r2SCAN+rVV10 run on Ga₀.₇₃₃Ru₀.₂₆₇Sb [F4̄3m], chemically disordered alloy finished: mean nearest neighbour distances (Ga–Sb) = 2.65 Å, mean nearest neighbour distances (Ru–Sb) = 2.53 Å
r2SCAN+rVV10 with HSE06 band edges run on tetragonal zinc aluminum telluride [I4̄], H at an interstitial site, growth conditions giving the lowest defect formation energy finished: formation energy with Fermi level at valence band top (charge +1) = 0.77 eV, formation energy with Fermi level at valence band top (charge -1) = 2.85 eV
r2SCAN with HSE06 band edges run on trigonal Ca₂MgO₃ [P3̄m1] (remark: only lower bounds) finished: p type limit above valence band = 0.22 eV, n type limit below conduction band = 0.53 eV
HSE06 run on Bi₁.₈₇₅La₀.₁₂₅S₃ [Pnma], chemically disordered alloy finished: gaps to the conduction edge at other points (near k = (0, 0.26, 0)) = 2.21 eV
r²SCAN run on alpha-divanadium carbide (010) surface, top layer V₂C, then V₂C finished: outer atoms move out from slab middle (V) = -0.07 Å, outer atoms move out from slab middle (C) = -0.10 Å
r²SCAN run on alpha-tantalum hemicarbide, Co at infinite dilution (remark: it replaces Ta; with a chemical potential of -0.64 eV for the replaced atom) finished: heat of solution from its element = 2.21 eV
r2SCAN with HSE06 band edges run on alpha-ZnP2O6 [C2/c], interstitial Li, in the growth that favours it most (remark: further charges may be stable) finished: formation energy with Fermi level in mid gap = 0.28 eV
r²SCAN run on A15 Cr₃Ge (100) surface, top layer a half-occupied layer of Cr, then Cr₂Ge finished: work function = 4.0 eV